Simulation summary

When the S(N)-Mn(Ga) complex in hexagonal gallium nitride (Q = 0, S = 5/2, point group ~Cs) is calculated with PBEsol on HSE06 geometries, the total spin population on the Ga atoms is 0.19 electrons, the total spin population on the Mn atoms is 4.26 electrons, the total spin population on the N atoms is 0.45 electrons and the total spin population on the S atoms is 0.10 electrons.